First-principles data

the aqueous cleavage of the Ge-O bond of GeF3-OGe(OH)3 (a cluster model of GeO2) by HF2⁻, 3 further explicit waters, etchant at 1 mol/L, associative path by LC-ωPBE-D3(BJ)/SMD//B3LYP-D4 (remark: this method missed its lab check) -> reactant-complex free energy at 25 °C, referenced to the free reactants 21.7 kJ mol⁻¹, G(first intermediate, adduct) − G(separated reactants) at 25 °C -48.6 kJ mol⁻¹, relative free energy of TS2 at 25 °C (Ge-O bond formation, separated reactants taken as zero) -41.6 kJ mol⁻¹, G(INT2, adduct) − G(separated reactants) at 25 °C -71.4 kJ mol⁻¹, ΔG‡(TS3) relative to separated reactants (Ge–O scission + 3 H transfers, 25 °C) -36.0 kJ mol⁻¹, G(product complex) − G(separated reactants) at 25 °C -89.0 kJ mol⁻¹
the aqueous cleavage of the P-O bond of PO(OH)2-OSi(OH)3 (a cluster model of phosphosilicate glass) by acid hydrolysis with H3O⁺, 3 further explicit waters, etchant at 1 mol/L, associative path by PBE0-D3(BJ)/SMD//B3LYP-D4 (remark: this method missed its lab check; probably too high, as the hydronium must stay beside the bond) -> reactant-complex free energy at 25 °C, referenced to the free reactants 3.6 kJ mol⁻¹, relative Gibbs energy of the intermediate adduct (25 °C, separated reactants taken as zero) 107.0 kJ mol⁻¹, ΔG_TS2 (P-O breaking + 2 H transfers, T = 25 °C, relative to the free reactants) 117.8 kJ mol⁻¹, G(product complex) − G(separated reactants) at 25 °C 9.1 kJ mol⁻¹
aqueous-phase reaction of the [GeF₄-F]⁻ anion with water to break the Ge-F bond, 3 further explicit waters, in pure water, associative path by PBE0-D3(BJ)/SMD//B3LYP-D4 (remark: this method missed its lab check) -> reactant-complex free energy at 25 °C, referenced to the free reactants 20.8 kJ mol⁻¹, ΔG‡(TS1) vs. separated reactants (Ge–O formation, 25 °C) 31.6 kJ mol⁻¹, G(first intermediate, adduct) − G(separated reactants) at 25 °C -22.2 kJ mol⁻¹, G(INT2, adduct) − G(separated reactants) at 25 °C -7.8 kJ mol⁻¹, G_rel of the 3rd TS (Ge–F bond scission with H transfer, T = 25 °C, zero at isolated reactants) 32.8 kJ mol⁻¹, G(product complex) − G(separated reactants) at 25 °C -0.8 kJ mol⁻¹
aqueous Si(OH)₂F-OSi(OH)₃ + NH₃ reaction (Si–O cleavage, SiO₂ cluster model), 3 further explicit waters, etchant at 1 mol/L, associative path by r2SCAN-D4/SMD//B3LYP-D4 (remark: this method missed its lab check) -> reactant-complex free energy at 25 °C, referenced to the free reactants -9.5 kJ mol⁻¹, ΔG‡(TS1) vs. separated reactants (Si–N formation, 25 °C) 27.9 kJ mol⁻¹, G(first intermediate, adduct) − G(separated reactants) at 25 °C 11.0 kJ mol⁻¹, relative free energy of TS2 at 25 °C (Si-O bond formation, separated reactants taken as zero) 55.4 kJ mol⁻¹, G(INT2, adduct) − G(separated reactants) at 25 °C 44.0 kJ mol⁻¹, free energy of the third transition state (3 hydrogen transfers) relative to the isolated reactants at 25 °C 69.4 kJ mol⁻¹
the aqueous cleavage of the Si-O bond of Si(OH)3-OSn(OH)3 (a cluster model of a silicate of Sn) by water (helped by H3PO4), 3 further explicit waters, etchant at 1 mol/L, associative path by ωB97M-V/C-PCM//B3LYP-D4 (remark: this method missed its lab check; includes the metal's uptake of water; the metal may hold too few waters; forms with a further bridge, which can be much lower, were left out) -> reactant-complex free energy at 25 °C, referenced to the free reactants -40.4 kJ mol⁻¹, ΔG‡(TS1) vs. separated reactants (Si–O formation, 25 °C) 27.7 kJ mol⁻¹, G(first intermediate, adduct) − G(separated reactants) at 25 °C 21.8 kJ mol⁻¹, Gibbs free energy of the second transition state (H transfer) relative to the separated reactants at 25 °C 17.0 kJ mol⁻¹, G(INT2, adduct) − G(separated reactants) at 25 °C 18.3 kJ mol⁻¹, Gibbs free energy of the third intermediate (adduct) relative to the separated reactants at 25 °C 6.4 kJ mol⁻¹
aqueous-phase scission of the Si-O linkage by H₃PO₄ in the Si(CH₃)₃-OH cluster representing a low-κ SiCOH dielectric, 3 further explicit waters, etchant at 1 mol/L, direct path with no adduct by r2SCAN-D4/SMD//B3LYP-D4 (remark: this method missed its lab check) -> reactant-complex free energy at 25 °C, referenced to the free reactants 16.2 kJ mol⁻¹, G(product complex) − G(separated reactants) at 25 °C -2.8 kJ mol⁻¹
aqueous-phase reaction of HF with Si(OH)₃-SiH₃ (Si cluster model) that breaks the Si-Si bond, 6 further explicit waters, etchant at 1 mol/L, associative path by r2SCAN-D4/SMD//B3LYP-D4 (remark: this method missed its lab check) -> reactant-complex free energy at 25 °C, referenced to the free reactants 11.0 kJ mol⁻¹, ΔG‡(TS1) vs. separated reactants (Si–F formation, 25 °C) 47.2 kJ mol⁻¹, relative Gibbs energy of the intermediate adduct (25 °C, separated reactants taken as zero) 40.6 kJ mol⁻¹, TS2 free energy referenced to the infinitely separated reactants (Si–Si bond rupture and H transfer, 25 °C) 68.4 kJ mol⁻¹, G(product complex) − G(separated reactants) at 25 °C -110.4 kJ mol⁻¹
SiH₂(SiH₃)-SiH₃ + HF₂⁻ + NH₄⁺ (aqueous Si–Si cleavage, Si cluster model), 3 further explicit waters, etchant at 1 mol/L, its parts already together, associative path by ωB97M-V/C-PCM//B3LYP-D4 (remark: this method missed its lab check) -> reactant-complex free energy at 25 °C, referenced to the free reactants 36.2 kJ mol⁻¹, ΔG‡(TS1) relative to separated reactants (Si–F formation + 2 H transfers, 25 °C) 83.6 kJ mol⁻¹, relative Gibbs energy of the intermediate adduct (25 °C, separated reactants taken as zero) 73.6 kJ mol⁻¹, TS2 free energy referenced to the infinitely separated reactants (Si–Si bond rupture and H transfer, 25 °C) 105.1 kJ mol⁻¹, G(product complex) − G(separated reactants) at 25 °C -55.1 kJ mol⁻¹